LiFeCr₂O₇ in C2 was studied in r2SCAN+U, where its magnetic moment equals 0.27 Bohr magnetons per atom. Mn₂Mo₃O₈ in R3m was studied in r2SCAN+U, where its magnetic moment equals 0.00 Bohr magnetons per atom. Within r2SCAN+rVV10, CuS in F4̄3m is found to have a magnetic moment of 0.00 Bohr magnetons per atom. KBe₂H₅ in P6mm was studied in DFT-r2SCAN, where its magnetic moment equals 0.00 Bohr magnetons per atom. Ca₂MnWO₆ in P2₁/c was studied in r2SCAN+rVV10, where its magnetic moment equals 0.00 Bohr magnetons per atom. Within DFT-PBE, Zr6Os7Si5 in Pmm2 is found to have a magnetic moment of 0.00 Bohr magnetons per atom. Chevrel LiMo₆Se₈ was studied in DFT-r2SCAN (remark: the magnetic order is undecided), where its magnetic moment equals 0.04 Bohr magnetons per atom. C49 ZrSi₂ was studied in DFT-r2SCAN, where its magnetic moment equals 0.00 Bohr magnetons per atom. Within DFT-r2SCAN, La₂Cu₉Ga₈ in R3̄m is found to have a magnetic moment of 0.00 Bohr magnetons per atom. rock salt AgCl was studied in HSEsol, where its magnetic moment equals 0.00 Bohr magnetons per atom. Within DFT-r2SCAN, La₂ThAl₃ in Cmcm (remark: the magnetic order is undecided) is found to have a magnetic moment of 0.24 Bohr magnetons per atom. Within r2SCAN+rVV10, Mn2O3 in Fdd2 is found to have a magnetic moment of 0.00 Bohr magnetons per atom. Within DFT-r2SCAN, Na₂ZrSiO₅ in P4/nmm is found to have a magnetic moment of 0.00 Bohr magnetons per atom. Within r2SCAN+rVV10, K₅AgP₂ in R3̄m is found to have a magnetic moment of 0.00 Bohr magnetons per atom. Tl₂Lu₃AsTe₄ in R3̄m was studied in r2SCAN+rVV10, where its magnetic moment equals 0.00 Bohr magnetons per atom. Ta₃Re₂Ir in P3̄m1 was studied in DFT-PBE, where its magnetic moment equals 0.00 Bohr magnetons per atom.